First-principles data

formula; case; method; remark; result
gaseous AlMe2(iPr); name: isopropyldimethylaluminium; r²SCAN-D4//ωB97X-D3(BJ); this method's mean absolute error is over its lab check's limit; vertical ionization energy 8.43 eV
gaseous Si(SiCl3)Cl2; name: dichloro(trichlorosilyl)silicon; r²SCAN-D4//ωB97X-D3(BJ); not checked against measurements; "vertical ionization energy 8.55 eV; vertical electron affinity 2.01 eV; adiabatic electron affinity 2.91 eV; anion vertical detachment energy 3.57 eV"
gaseous Et2O; name: diethyl ether; B2GP-PLYP-D3(BJ)//ωB97X-D3(BJ); -; "vertical ionization energy 9.78 eV; adiabatic ionization energy 9.47 eV"
gaseous SiMe(OSiH3); name: methyl(siloxo)silicon; CCSD(T)//ωB97X-D3(BJ); not checked against measurements; "vertical ionization energy 8.52 eV; adiabatic ionization energy 7.97 eV; vertical electron affinity 0.14 eV; adiabatic electron affinity 0.37 eV; anion vertical detachment energy 0.63 eV"